First-principles data

Task: estimate the r2SCAN on r2SCAN+rVV10 geometries result for a surface Ru atom (bonded to 9 Ru, and to 2 C of the adsorbate; 1.0 Å below the adsorbate-free surface's top heavy atom) beside intact adsorbed hexafluorobutadiene on Ru(0001) surface with a 1/4 ML p(2×2) oxygen adlayer in hcp hollow sites (at a coverage of 0.99/nm²) (remark: at best metastable, as a reacted form is lower; a bond of the surface opens).
Answer: Bader charge of Ru (ground state) 0.08 e and Bader charge of Ru (with the core hole, counting its charge) -0.23 e